Calculations on Al substituting for Si (site 5 of 5) in SiGe in P1 (1 in 15) with PET-OMat-S (machine-learned potential) yield an energy of substitution of 0.26 eV.

Calculations on a tellurium-for-selenium substitution (Te_Se) (site 1 of 3) in Cd2SSe in P3m1 (1 in 9) with PBEsol yield an energy of substitution of 0.56 eV.

With LDA, we obtain for a silicon-for-arsenic substitution (Si_As) in CdGePAs in R3m (1 in 7) (remark: doubtful: it includes the strain energy of another functional's geometry) an energy of substitution of 0.87 eV.

Calculations on Pb substituting for Sb in marcasite-type RuSb2 in Pnnm (1 in 16) with PET-MAD-S 1.6+D3(BJ) (machine-learned potential) yield an energy of substitution of 0.86 eV.

Calculations on a ruthenium-for-molybdenum substitution (Ru_Mo) (site 2 of 2) in δ-molybdenum mononitride in P63mc (1 in 16) with PBE yield an energy of substitution of 1.86 eV.

With LDA, we obtain for a beryllium-for-zinc substitution (Be_Zn) (next to 1 S and 3 Te) in Cd3Zn2S4Te in Cm (1 in 6) an energy of substitution of -0.28 eV.

Calculations on a phosphorus-for-selenium substitution (P_Se) (site 2 of 3) in W2SSe3 in P3m1 (1 in 12) with MACE-MPA-0 (machine-learned potential) (remark: doubtful: it includes the strain energy of another functional's geometry) yield an energy of substitution of 0.97 eV.

Calculations on an arsenic-for-silicon substitution (As_Si) (10-fold site) in RuPdSi4 in R-3m (1 in 16) with PBE yield an energy of substitution of 0.40 eV.

Calculations on a tungsten-for-niobium substitution (W_Nb) (site 1 of 3) in Nb4As3P in C2 (1 in 16) with PBEsol yield an energy of substitution of 1.43 eV.

Calculations on As substituting for Te in WHfSe2Te2 in P-6m2 (1 in 8) with r²SCAN+D3(BJ) yield an energy of substitution of 0.61 eV.

With PET-OMat-S+D3(BJ) (machine-learned potential), we obtain for a vanadium-for-molybdenum substitution (next to 3 Se and 3 Te) in Mo2Se3Te in P3m1 (1 in 8) an energy of substitution of -0.12 eV.

With vdW-DF-C09, we obtain for a germanium-for-phosphorus substitution (Ge_P) in GaAlPSb in R3m (1 in 7) (remark: doubtful: it includes the strain energy of another functional's geometry) an energy of substitution of 0.96 eV.

With PBEsol, we obtain for an indium-for-germanium substitution (In_Ge) in CGeSi6 in P3m1 (1 in 4) (remark: doubtful: it includes the strain energy of another functional's geometry) an energy of substitution of 1.30 eV.

With MACE-MPA-0 (machine-learned potential), we obtain for a hafnium-for-zirconium substitution (Hf_Zr) (site 1 of 2) in Zr2GeSiO8 in I-4 (1 in 4) an energy of substitution of -0.49 eV.

Calculations on As substituting for Si (site 5 of 11) in PbSi11 in P3m1 (1 in 44) with PBE (remark: doubtful: it includes the strain energy of another functional's geometry) yield an energy of substitution of 0.48 eV.

Calculations on a lithium-for-zinc substitution (Li_Zn) (site 2 of 2) in MgZnO2 in P3m1 (1 in 8) with PBEsol yield an energy of substitution of 0.69 eV.

With LDA, we obtain for Br substituting for Se in NbMoS3Se in P3m1 (1 in 4) (remark: doubtful: it includes the strain energy of another functional's geometry) an energy of substitution of -1.02 eV.

Calculations on a vanadium-for-titanium substitution in Hf3TiN4 in Pm-3m (1 in 4) with PBE (remark: doubtful) yield an energy of substitution of 1.38 eV.

Calculations on Sb substituting for Re in MoReS2Te2 in Imm2 (1 in 4) with PBEsol yield an energy of substitution of 2.06 eV.

With PBE, we obtain for Bi substituting for Te (3-fold site) in a sheet of Sb2SeTe2 (1 in 14) (remark: doubtful: it includes the strain energy of another functional's geometry) an energy of substitution of 0.81 eV.

With r²SCAN, we obtain for a phosphorus substitutional (P_Sn) in α-elemental tin (1 in 32) (remark: doubtful) an energy of substitution of 0.63 eV.

Calculations on a nickel-for-silver substitution (Ni_Ag) (next to 1 Br and 3 Cl) in Ag2ClBr in P3m1 (1 in 18) with PET-OMat-S (machine-learned potential) yield an energy of substitution of 1.15 eV.

With PBE, we obtain for an indium-for-lead substitution (In_Pb) in PbCdS2 in R-3m (1 in 7) (remark: doubtful: it includes the strain energy of another functional's geometry) an energy of substitution of 0.45 eV.

With LDA, we obtain for an aluminum-for-indium substitution (Al_In) in In2SbAs in P-4m2 (1 in 16) an energy of substitution of -0.29 eV.

Calculations on N substituting for C (site 2 of 2) in Si4C3Ge in P-4m2 (1 in 12) with PBEsol yield an energy of substitution of -0.35 eV.

Calculations on a zirconium-for-tin substitution (Zr_Sn) in SnSiO4 in Cmmm (under +2% of biaxial strain in the (001) plane ({001} on the underlying tetragonal axes), 1 in 4) with PBEsol yield an energy of substitution of -4.80 eV.

Calculations on a scandium-for-barium substitution (Sc_Ba) in Ba2ZrSnO6 in P4/mmm (1 in 6) with r²SCAN (remark: doubtful: it includes the strain energy of another functional's geometry) yield an energy of substitution of 2.28 eV.

With r²SCAN, we obtain for an antimony-for-tellurium substitution (Sb_Te) (site 2 of 2) in Mg4S3Te in Pm (1 in 4) an energy of substitution of 2.31 eV.

Calculations on Cd substituting for Ga in In2GaSbAs2 in P3m1 (1 in 4) with PBE yield an energy of substitution of 0.75 eV.

With SevenNet-l3i5 (machine-learned potential), we obtain for Cs substituting for Rb in rock-salt RbF in Fm-3m (1 in 16) an energy of substitution of 0.12 eV.

Calculations on an iodine-for-sulfur substitution (I_S) (site 2 of 4) in cadmium monosulfide in P63mc (1 in 24) with rev-vdW-DF2 (remark: doubtful: it includes the strain energy of another functional's geometry) yield an energy of substitution of 0.90 eV.

Calculations on Sn substituting for Sb in Ga3As2Sb in P3m1 (1 in 4) with LAK (remark: doubtful: it includes the strain energy of another functional's geometry) yield an energy of substitution of 0.89 eV.